formula, case, theory, result
first intermediate in the aqueous cleavage of the Si-N bond of Si(NH2)3-NHSiH3 (a cluster model of silicon nitride) by water (helped by ethylenediamine), "3 further explicit waters, etchant at 1 mol/L, associative path; at this point: adduct", B3LYP-D4/C-PCM, Si-N distance (bond to the leaving group) 1.752 Å; Si-O distance (new bond) 2.040 Å; angle between the new bond and the bond to the leaving group 84 degrees
the sixth transition state in the aqueous cleavage of the Si-N bond of Si(NH2)F2-NH2 (a cluster model of silicon nitride) by F⁻, "3 further explicit waters, etchant at 1 mol/L, associative path; at this point: H transfer", B3LYP-D4/C-PCM, Si-N distance (bond to the leaving group) 1.992 Å; magnitude of the imaginary frequency 855 cm-1
the third transition state in the aqueous cleavage of the Si-N bond of Si(OH)3-N(SiH3)2 (a cluster model of silicon nitride) by HF2⁻ with NH4⁺, "3 further explicit waters, etchant at 1 mol/L, its parts already together, associative path; at this point: Si-N breaks", B3LYP-D4/C-PCM, Si-N distance (bond to the leaving group) 2.281 Å; magnitude of the imaginary frequency 147 cm-1
transition state of the gas-phase reaction Si(CH3)2(N(CH3)2)2 + B(OH)(OSiH3)2 → Si(CH3)2(N(CH3)2)(OB(OSiH3)2) + HN(CH3)2, singlet path; second reactant: a molecular model of boron's hydroxyl; surface modeled: silica, ωB97X-D3(BJ), Si-N distance (breaking bond) 1.90 Å; Si-N Mayer bond order (breaking bond) 0.72; H-O distance (breaking bond) 1.88 Å; H-O Mayer bond order (breaking bond) 0.03; Si-O distance (forming bond) 2.54 Å; Si-O Mayer bond order (forming bond) 0.16
second activated complex in the rupture of the Si–N bond of Si(OH)₃–NHSi(OH)₃ (a cluster mimicking silicon nitride) by OH⁻ in aqueous medium, "3 further explicit waters, etchant at 1 mol/L, associative path; at this point: H transfer", B3LYP-D4/C-PCM, Si-N distance (bond to the leaving group) 1.933 Å; magnitude of the imaginary frequency 1071 cm-1
Si(NH₂)₂F-N(SiH₃)₂ (silicon nitride cluster model) + H₃PO₄ in water at the first intermediate of Si-N cleavage, "3 further explicit waters, etchant at 1 mol/L, associative path; at this point: adduct", B3LYP-D4/C-PCM, Si-N distance (bond to the leaving group) 1.740 Å; Si-O distance (new bond) 1.791 Å; angle between the new bond and the bond to the leaving group 92 degrees
reactant complex of the gas-phase reaction Si(CH3)3(N(CH3)2) + cyclo[OSiH2OSiH2OSiH2] → Si(CH3)3(OSiH2OSiH2OSiH2N(CH3)2), singlet; second reactant: a molecular model of a siloxane ring of three Si; surface modeled: silica, ωB97X-D3(BJ), Si-N distance (bond that the reaction breaks) 1.79 Å; Si-N Mayer bond order (bond that the reaction breaks) 0.88; Si-O distance (bond that the reaction breaks) 1.66 Å; Si-O Mayer bond order (bond that the reaction breaks) 1.00; Si-O distance (bond that the reaction forms) 3.16 Å; Si-O Mayer bond order (bond that the reaction forms) 0.00
fourth transition state in the aqueous cleavage of the Si-N bond of Si(NH2)3-NHSiF3 (a cluster model of silicon nitride) by HF with H3O⁺, "3 further explicit waters, etchant at 1 mol/L, its parts already together, associative path; at this point: Si-F forms", B3LYP-D4/C-PCM, Si-N distance (bond to the leaving group) 1.741 Å; magnitude of the imaginary frequency 121 cm-1; Si-F distance (forming bond) 2.643 Å; angle between the forming bond and the bond to the leaving group 176 degrees
first intermediate in the aqueous cleavage of the Si-N bond of Si(NH2)(OH)2-N(SiH3)2 (a cluster model of silicon nitride) by acid hydrolysis with H3O⁺, "3 further explicit waters, etchant at 1 mol/L, associative path; at this point: adduct", B3LYP-D4/C-PCM, Si-N distance (bond to the leaving group) 1.739 Å
third transition state in the aqueous cleavage of the Si-N bond of SiH2(NH2)-NHSiH3 (a cluster model of hydrogen-rich nitride or polysilazane) by HF with H3O⁺, "3 further explicit waters, etchant at 1 mol/L, its parts already together, associative path; at this point: Si-F forms and H transfer", B3LYP-D4/C-PCM, Si-N distance (bond to the leaving group) 2.038 Å; magnitude of the imaginary frequency 146 cm-1; Si-F distance (forming bond) 2.361 Å; angle between the forming bond and the bond to the leaving group 84 degrees
transition state of the gas-phase reaction Si(CH3)2(N(CH3)2)2 + SiF(OH)(OSiH3)2 → Si(CH3)2(N(CH3)2)(OSiF(OSiH3)2) + HN(CH3)2, singlet path; second reactant: a molecular model of a silanol beside a fluoride; surface modeled: silica, ωB97X-D3(BJ), Si-N distance (breaking bond) 1.92 Å; Si-N Mayer bond order (breaking bond) 0.71; H-O distance (breaking bond) 1.77 Å; H-O Mayer bond order (breaking bond) 0.08; Si-O distance (forming bond) 2.30 Å; Si-O Mayer bond order (forming bond) 0.29
the third transition state in the aqueous cleavage of the Si-N bond of Si(NHSiH3)2F-NHSiH3 (a cluster model of silicon nitride) by H2PO4⁻, "3 further explicit waters, etchant at 1 mol/L, associative path; at this point: Si-N breaks", B3LYP-D4/C-PCM, Si-N distance (bond to the leaving group) 2.805 Å; magnitude of the imaginary frequency 55 cm-1
the gas-phase reaction Si(CH3)2(N(CH3)2)2 + Si(OCH3)(OSiH3)3 → Si(CH3)2(N(CH3)2)(OSi(OSiH3)3) + N(CH3)3, second reactant: a molecular model of a methoxy group; surface modeled: silica, ωB97X-D3(BJ), Si-N distance (reacting bond in the first reactant) 1.73 Å; Si-N Mayer bond order (reacting bond in the first reactant) 1.09; Hirshfeld charge on the Si in the first reactant 0.43 e; C-O distance (reacting bond in the second reactant) 1.42 Å; C-O Mayer bond order (reacting bond in the second reactant) 0.87; Hirshfeld charge on the C in the second reactant -0.02 e
third intermediate in the aqueous cleavage of the Si-N bond of SiF3-N(SiH3)2 (a cluster model of silicon nitride) by HF with HCl, "3 further explicit waters, etchant at 1 mol/L, its parts already together, associative path; at this point: adduct", B3LYP-D4/C-PCM, Si-N distance (bond to the leaving group) 2.002 Å; Si-O distance (new bond) 1.881 Å; angle between the new bond and the bond to the leaving group 89 degrees
fifth transition state in the aqueous cleavage of the Si-N bond of Si(NH2)3-NH2 (a cluster model of silicon nitride) by water (helped by H2PO4⁻), "3 further explicit waters, etchant at 1 mol/L, associative path; at this point: 2 H transfers", B3LYP-D4/C-PCM, Si-N distance (bond to the leaving group) 1.875 Å; magnitude of the imaginary frequency 931 cm-1
second transition state in the aqueous cleavage of the Si-N bond of Si(NH2)3-N(SiH3)2 (a cluster model of silicon nitride) by HO2⁻ (keeping its O-O bond), "3 further explicit waters, etchant at 1 mol/L, associative path; at this point: Si-N breaks and H transfer", B3LYP-D4/C-PCM, Si-N distance (bond to the leaving group) 2.449 Å; magnitude of the imaginary frequency 165 cm-1